Calculated properties

monoclinic zirconia (P21/c), Sr_Zr-Ta_Zr pair, charge 0, spin 1/2, about C1 symmetry, nucleus: Zr with 7 O at 2.04 to 2.31 Å, 3.91 Å from the atom with the most spin by PBEsol on HSE06 geometries (remark: this charge is never the stable one; the sign means little, as η is near 1) => quadrupolar coupling constant of ⁹¹Zr 22.9 MHz